First-principles data

* 2D heterostructure BiTeI/HfNCl: r2SCAN+rVV10 with HSE06 band edges (remark: this method failed a lab check: barrier for holes) VBM of HfNCl relative to BiTeI -1.178 eV
* 2D heterostructure BiITe/WS2: r2SCAN+rVV10 with HSE06 band edges (remark: this method failed a lab check: barrier for holes) VBM of WS2 relative to BiITe -0.117 eV
* HfNBr on BiTeCl: r2SCAN+rVV10 with HSE06 band edges (remark: this method failed a lab check: barrier for holes) VBM of BiTeCl relative to HfNBr -0.223 eV
* 2D heterostructure Bi2Se3/InSe: r2SCAN+rVV10 with HSE06 band edges (remark: this method failed a lab check: barrier for holes) VBM of InSe relative to Bi2Se3 -0.172 eV
* Bi2Te2Se on HfSeS: r2SCAN+rVV10 with HSE06 band edges (remark: this method failed a lab check: barrier for holes) VBM of HfSeS relative to Bi2Te2Se -0.497 eV
* GaSe on BiITe: r2SCAN+rVV10 with HSE06 band edges (remark: this method failed a lab check: barrier for holes) VBM of BiITe relative to GaSe 0.627 eV